First-principles data

r²SCAN gives Bi_Pb (site 2 of 2) in lead(II) oxide in P2₁2₁2₁, orthorhombic (1 out of 16) a calculated widest band gap in the vicinity of the Fermi level of 2.057 eV and a calculated electronic gap between occupied and empty levels of 0.000 eV. Experimentally, undoped PbO (tetragonal, P4/nmm) has a band gap of 1.9 eV (indirect). HSE12 gives a neutral Ra-on-Zr antisite in Ra2ZrSnO6 in Fm-3m (40-atom cell) a calculated widest band gap in the vicinity of the Fermi level of 4.228 eV, a M_tot per cell of 2 Bohr magnetons and a max. atomic spin moment ms of 0.431 Bohr magnetons. HSE gives a neutral Se vacancy in KTl2TaSe4 in I-42m (32-atom cell) a calculated widest band gap in the vicinity of the Fermi level of 1.703 eV and a calculated electronic gap between occupied and empty levels of 1.065 eV. r²SCAN predicts that Zn₅Se₂Te₃ in Imm2, orthorhombic has a calculated widest band gap in the vicinity of the Fermi level of 1.412 eV and a calculated electronic gap between occupied and empty levels of 1.412 eV. r²SCAN predicts that Sn_W in cubic tungsten trioxide (1 out of 8) (remark: doubtful: the moment doesn't fit the electron count, so bands are partly filled on this k-mesh) has a calculated widest band gap in the vicinity of the Fermi level of 0.744 eV and a calculated electronic gap between occupied and empty levels of 0.000 eV. Measurements on undoped WO3 (P21/c) find a band gap of 2.7 eV. HSE gives Ag₆SiSO₈ in I4₁/amd, tetragonal a calculated widest band gap in the vicinity of the Fermi level of 1.086 eV and a calculated electronic gap between occupied and empty levels of 0.922 eV. HSE predicts that Sn_Sb (site 2 of 2) in Ga₅As₂Sb₃ in I4̄m2, tetragonal (1 out of 9) has a calculated widest band gap in the vicinity of the Fermi level of 0.454 eV and a calculated electronic gap between occupied and empty levels of 0.000 eV. evGW0@r²SCAN predicts that Ag6Mo2O7F3Cl in P3m1 has a calculated widest band gap in the vicinity of the Fermi level of 3.034 eV and a calculated electronic gap between occupied and empty levels of 3.034 eV. PBE0@PBE predicts that Ga₄Al₂P₃As₃ in Pm, monoclinic has a calculated widest band gap in the vicinity of the Fermi level of 2.576 eV and a calculated electronic gap between occupied and empty levels of 2.576 eV. HSE predicts that GaAl3As2Sb2 in P-4m2 has a calculated widest band gap in the vicinity of the Fermi level of 1.543 eV and a calculated electronic gap between occupied and empty levels of 1.543 eV. HSE gives Pb substituting for Cu in CuBC4N4 in P-43m (1 in 4) a calculated widest band gap in the vicinity of the Fermi level of 2.361 eV, a calculated electronic gap between occupied and empty levels of 1.417 eV, a M_tot per cell of 1 Bohr magnetons and a max. atomic spin moment ms of 0.211 Bohr magnetons. LDA gives Cu_Mg in MgLa₂MnO₆ in R3̄, rhombohedral (1 out of 4) (remark: doubtful) a calculated widest band gap in the vicinity of the Fermi level of 0.691 eV and a calculated electronic gap between occupied and empty levels of 0.000 eV. HSE gives Reᵢ (q = 0) in Rb₂ReBr₆ in Fm3̄m, cubic (36-atom supercell) (remark: not the ground state; doubtful) a calculated widest band gap in the vicinity of the Fermi level of 1.679 eV, a calculated electronic gap between occupied and empty levels of 0.880 eV, a M_tot per cell of 3 Bohr magnetons and a max. atomic spin moment ms of 2.619 Bohr magnetons. SCAN+rVV10 gives Al_Li in layered lithium niobite (1 out of 8) a calculated widest band gap in the vicinity of the Fermi level of 1.480 eV and a calculated electronic gap between occupied and empty levels of 0.000 eV. DD-RSH-CAM gives V_Zn (q = 0) (site 3 of 8) in Zn₈SSe₇ in P3m1, trigonal (48-atom supercell) (remark: doubtful: the cells may be in different spin or electronic states, so their differences needn't come from the stated change) a calculated widest band gap in the vicinity of the Fermi level of 1.917 eV, a M_tot per cell of 0.500 Bohr magnetons and a max. atomic spin moment ms of 0.104 Bohr magnetons. GGA-PBEsol predicts that V_Cd (q = 0) (site 1 of 4) in Cd₄Zn₂S₅Te in Cm, monoclinic (24-atom supercell) (remark: doubtful: it relaxed to a cell whose proportions differ from the given one's by over 8%) has a calculated widest band gap in the vicinity of the Fermi level of 0.983 eV and a calculated electronic gap between occupied and empty levels of 0.000 eV.